Simulation summary

Hf2S8TiZr, 2D sheet by DFT (PBE) -> ionisation energy 6.2 eV